Simulation summary

Calculations on N substituting for O near the a-Al2O3/a-InGaZnO4 interface (d_int = 2.7 Å (in a-InGaZnO4, from interface #2)) with HISS (remark: one site in one model; includes a wider rearrangement of the stack; an unsure charge correction; the same calculation in HSE06 missed its lab check) yield a thermodynamic transition level ε(+3/+2) relative to the valence band maximum of amorphous InGaZnO4 of 1.80 eV. With BEEF-vdW on rev-vdW-DF2 geometries, we obtain for an ordered monolayer of the silanetriol C11H26O3Si (O-H* + R-Si(OH)3 → O-Si(OH)2R* + H2O, R = undecyl) on α-quartz SiO2(0001) with 9.7 geminal silanols per nm² (3.25 molecules per nm², 2 per cell) (remark: this kind of calculation missed its lab check; such changes were mostly too negative; the silanes aren't cross-linked; includes a rearrangement of the surface) a change in work function after coating, taken as the vacuum-level step with band bending neglected of -0.31 eV. Calculations on carbon-site tellurium (Te_C) in 4H-carborundum (at the 2a Wyckoff position with 4 Si nearest neighbours, average distance 1.89 Å) with DD-RSH-CAM (remark: this charge state isn't settled) yield a r_min(Te–Si), charge state q = +2 of 2.34 Å, a tellurium displacement from the lattice site in the +2 charge state of 0.07 Å, a r_min(Te–Si), charge state q = 0 of 2.36 Å and a tellurium displacement from the lattice site in the 0 charge state of 0.05 Å. Calculations on a full inhibitor layer of butanal (bound by butanal → C4H7O* + ½ H2) on bare Ru(0001) (1.57 nm² cell, 3.8 molecules per nm²) with optB88-vdW//r²SCAN+rVV10 (remark: r2SCAN+rVV10 missed its lab check on layers' densities and losses) yield an average energy change of the reaction per molecule of -1.17 eV and a reaction energy for refilling the vacancy left by the most weakly bound molecule of -0.97 eV. Calculations on a Zn atom (bonded to 5 O; 3.24 Å from the defect) at interstitial H (charge -1; as a hydroxyl; nearest metals Ga at 2.4 Å, Ga at 2.5 Å, Ga at 2.7 Å, In at 2.8 Å and Ga at 2.9 Å) in amorphous InGaZnO4 with r2SCAN meta-GGA (remark: such values missed their lab check; a learned potential made the glass; it may ionize in a larger cell; metals trap two of the electrons, and in HSE06 such forms are almost never as stable as charge +1) yield a ⁶⁷Zn NMR quadrupolar coupling parameter C_Q of 10.6 MHz and an EFG tensor asymmetry of 0.20. With r²SCAN+rVV10 on rescaled PBEsol geometries, we obtain for the solute element W at the (111)-oriented free surface of cubic Cu (copper) (space group Fm-3m) (unreconstructed (557) slab with close-packed, square-faceted steps and 12.4 Å terraces, W incorporated into the step edge on Cu lattice sites at 7.6 Å intervals) a W magnetic moment of 1.6 μB. Calculations on gaseous Ge(OMe)2⁺ (doublet, rearranged, cation of: dimethoxogermanium) with ωB97X-D3(BJ) yield a d_min(Ge–O) of 1.745 Å. Calculations on the reaction O(surface) + F2(g) → 2 F(surface) + 1/2 O2(g) on (-111) surface of monoclinic ZrO2, bare at first, after ligand exchange of 5.3 O per nm² at a ratio of 2 F per O (1.33 nm² surface cell) with rev-vdW-DF2//r²SCAN+rVV10 (remark: not checked against measurements) yield an average reaction energy from zero to this coverage of -4.79 eV. Calculations on In-doped wurtzite GaN with In on 8.33% of cation sites ((0001) film, in-plane biaxial strain 0%, a single quasi-random Ga44In4N48 configuration) with GGA-PBEsol (remark: not checked against measurements) yield a square of the thickness-mode electromechanical coupling factor kt of 1.7 %. Calculations on a rearranged form of hydroxylated hexagonal La2O3(0001), with OH, after replacing 7.5 OH per nm² by Br (1.20 nm² cell) with r²SCAN+rVV10 (remark: a rebuilt layer, which a real surface needn't reach) yield a Bader charge before modification (mean), lifted surface La bonded to 3 added Br of 2.13 e, a mean Bader charge on the modified surface, lifted La bonded to 3 added Br of 2.11 e, an average length on the unmodified surface of the back bonds to O that stay intact, for surface La later lifted and bonded to 3 added Br of 2.531 Å and a ⟨d(La–O)⟩ after modification (unbroken back bonds, lifted surface La bound to 3 added Br) of 2.414 Å. Calculations on S on Si's site next to Te on Si's site in diamond cubic Si (space group Fd-3m) (charge 0, atom: Si with 1 S at 2.31 Å and 3 Si at 2.33 to 2.34 Å, 2.3 Å from the defect) with PBEsol ΔSCF on r²SCAN geometries (remark: such values missed their lab check; one k-point can split like atoms by about 0.3 eV; the frozen core may make Si's shifts 10 to 20% too large; less sure, as charge may have moved towards the hole) yield a Si 2p core-level shift (CLS) referenced to the ideal bulk crystal of 0.25 eV. With r²SCAN+rVV10 with PBEsol's Born charges and ε∞, we obtain for Sr-site-substituted SrZrO3 in the perovskite structure (2 Ba per 8 f.u.) (1 SQS cell, unstressed, sp. gr. P21/m, apc ≤ bpc ≤ cpc, monodomain, 0 K, const. strain) (remark: not checked against measurements) a secant permittivity along b between ±1 MV/cm of 40.5, an induced dielectric polarization P_ind (E ∥ b, 1 MV/cm) of 3.50 μC cm⁻² and a dielectric energy density at an applied field of 1 MV/cm in the b direction of 1.73 J/cm³. Calculations on the gas-phase reaction HfCl3(OtBu) → HfCl2(OtBu) + Cl with CCSD(T)//PBE0-D3(BJ) (remark: not checked against measurements) yield a bond dissociation enthalpy at 298 K of 510.1 kJ/mol. With r2SCAN meta-GGA, we obtain for As-site-doped InAs (F-43m) with 2.8×10²⁰ Ge atoms per cm³ (1.56% of that sublattice) (periodic impurity array (q = 0), undoped r2SCAN+rVV10 latt. params., w/o SOC) (remark: not checked against measurements) a zone-folding-corrected Fermi velocity ratio vF(doped)/vF(undoped band) of 0.95, an unfolded spectral weight at the Fermi level of 85 %, a germanium admixture in the band at the Fermi energy of 6.0 % and a projection of the pristine host band onto the atom the dopant replaces, at the Fermi surface of 1.2 %. Calculations on a C atom (in C4H12NSi; bonded to 3 H and N; one of 2 alike) of the adsorbed product of the step SiMe2(NMe2)2 → SiMe2(NMe2)* + NMe2* on clean α-Al2O3(0001) (areal coverage of 0.73 per square nanometer) with r²SCAN ΔSCF on r²SCAN+rVV10 geometries (remark: not checked against measurements; the product may have lower forms) yield a change in C 1s binding energy from that of C bonded to one N and 3 H in bis(dimethylamino)dimethylsilane vapour of -0.31 eV, a C 1s BE shift (initial-state only, vs. C bound to 3 H and N in (Me2N)2SiMe2 gas) of 0.62 eV and a final-state contribution to the C 1s binding-energy shift relative to C bonded to 3 H and N in gas-phase SiMe2(NMe2)2 of -0.93 eV. With optB88-vdW//rev-vdW-DF2, we obtain for CH3CH2C on a C54 TiSi2(131) surface terminated by both Si and Ti atoms (indexed with a < b < c) (remark: the same calculation in rev-vdW-DF2 missed its lab check) a formation energy referenced to gas-phase CH4 and H2 of 1.72 eV.